DFT results

MEAM (force field) run on Mn3Fe4 intermetallic (I4mm, #107) finished: bulk modulus K = 156 GPa